Pd4AgO8 (space group C2/m, No. 12), (110) face, t_film = 15.6 Å by PBEsol -> surface energy 0.90 J/m2
Ba2CdBi2 (space group Cmc21, No. 36), (100) face, t_film = 7.5 Å by HSE06 -> surface energy 0.60 J/m2